formula	symmetry	system	method	volume [A^3/atom]
Ga4Ag2YCa	Amm2	-	DFT-r2SCAN	20
PbH3BrClF	Pnma	at 4 GPa	rVV10	16